Simulation summary

formula, space group, case, functional, formation energy E_f [eV]
Si2 Tc2 Th1, I4/mmm, "neutral technetium vacancy, 25-atom supercell, +1.6% in-plane biaxial strain, (001)-oriented in the ordered crystal's frame, pure-element reservoirs", MACE-MPA-0 (machine-learned potential), 1.62